{"formula": "MnIn2OsO8", "sg": "Cmmm", "case": "189Os Mössbauer spectrum", "xc": "DFT (r2SCAN)", "eQV_zz(Os) [mm/s]": 16.20, "osmium electric field gradient (Vzz) [×10²¹ V/m²]": 22.8, "osmium electric field gradient (EFG) asymmetry parameter": 0.69}